amorphous SiO2 with 4.1 OH per nm², HfCl4 adsorbed on a full inhibitor layer of trimethoxy(propyl)silane (bound by Si(nPr)(OMe)3 + H* → SiC5H13O2* + CH4O; 2.8 per nm²), less one molecule per cell,, 1.45 nm² cell; HSE06-D3(BJ)//r2SCAN+rVV10 (remark: not checked against measurements; one patch of a glass that a learned potential made; the slab has a lower form); molecular adsorption energy (negative if bound) -1.35 eV
Ru (0001), bare, tricarbonyl(trimethylenemethane)ruthenium adsorbed on a full inhibitor layer of pentanenitrile (bound by BuCN → C5H8N* + ½ H2; 2.5 per nm²), in-plane cell area 1.57 nm²; optB88-vdW//r2SCAN+rVV10 (remark: not checked against measurements); molecular adsorption energy (negative if bound) -0.85 eV
amorphous Si3N4 with 4.3 F and 4.3 NH per nm², tetrakis(dimethylamido)hafnium adsorbed, 1.16 nm² cell; ωB97M-V//r2SCAN+rVV10 (remark: not checked against measurements; one patch of a glass that a learned potential made; the slab has a lower form); molecular adsorption energy (negative if bound) -1.54 eV
bare Mo(110), bis(diethylamino)silane adsorbed on a full inhibitor layer of (dimethylamino)trimethylsilane (bound by SiMe3(NMe2) → SiC5H14N* + ½ H2; 2.0 per nm²), less one molecule per cell,, 1.54 nm² cell; rev-vdW-DF2//r2SCAN+rVV10 (remark: not checked against measurements); molecular adsorption energy (negative if bound) -3.04 eV
Cu (111), bare, isopropoxodimethylaluminium adsorbed on a full inhibitor layer of acetic acid (bound by AcOH → C2H3O2* + ½ H2; 6.7 per nm²), less one molecule per cell,, in-plane cell area 1.48 nm²; optB88-vdW//r2SCAN+rVV10 (remark: not checked against measurements); molecular adsorption energy (negative if bound) -1.22 eV
amorphous Al2O3 with 7.2 OH per nm², MoF6 adsorbed on a full inhibitor layer of bis(dimethylamino)dimethylsilane (bound by SiMe2(NMe2)2 + H* → SiC4H12N* + C2H7N; 1.8 per nm²), less one molecule per cell,, 1.11 nm² cell; optB88-vdW//r2SCAN+rVV10 (remark: not checked against measurements; includes a rearrangement of the surface; one patch of a glass that a learned potential made; the slab has a lower form); molecular adsorption energy (negative if bound) -1.10 eV
a-HfO2 slab with 6.7 surface OH per nm², tetrakis(dimethylamido)molybdenum adsorbed, in-plane cell area 1.19 nm²; optB88-vdW//r2SCAN+rVV10 (remark: not checked against measurements; a structure isn't fully relaxed; one patch of a glass that a learned potential made); molecular adsorption energy (negative if bound) -1.37 eV
W (110), bare, (cyclopentadienyl)tris(dimethylamido)hafnium adsorbed on a full inhibitor layer of HCOOH (bound by HCOOH → CHO2* + ½ H2; 7.4 per nm²), in-plane cell area 1.48 nm²; optB88-vdW//r2SCAN+rVV10 (remark: not checked against measurements); molecular adsorption energy (negative if bound) -0.99 eV
Cu2O(100) with 5.6 bridging OH/nm² (model of native copper oxide), tetrakis(dimethylamido)hafnium adsorbed on a full inhibitor layer of aniline (bound by aniline + OH* → C6H6N* + H2O; 4.2 per nm²), in-plane cell area 1.43 nm²; rev-vdW-DF2//r2SCAN+rVV10 (remark: not checked against measurements); molecular adsorption energy (negative if bound) -0.62 eV
clean TiN(100), HfCl4 adsorbed on a full inhibitor layer of acetylacetone (enol) (bound by Hacac → C5H7O2* + ½ H2; 3.4 per nm²), less one molecule per cell,, in-plane cell area 1.78 nm²; r2SCAN+rVV10 (remark: not checked against measurements; it binds more strongly between the inhibitors); molecular adsorption energy (negative if bound) -0.37 eV
monoclinic ZrO2(-111), hydroxylated (4.5 bridging OH per nm²), MoO2Cl2 adsorbed on a full inhibitor layer of bis(dimethylamino)dimethylsilane (bound by SiMe2(NMe2)2 + H* → SiC4H12N* + C2H7N; 2.3 per nm²), in-plane cell area 1.33 nm²; optB88-vdW//r2SCAN+rVV10 (remark: not checked against measurements; the reference layer relaxed to a lower form); molecular adsorption energy (negative if bound) -0.43 eV
bare C54-TiSi2(001) slab, MoCl5 adsorbed on a full inhibitor layer of acetylacetone (enol) (bound by Hacac → C5H7O2* + H*; 2.6 per nm²), less one molecule per cell,, in-plane cell area 1.57 nm²; r2SCAN+rVV10 (remark: not checked against measurements; includes a rearrangement of the surface; the slab has a lower form); molecular adsorption energy (negative if bound) -5.62 eV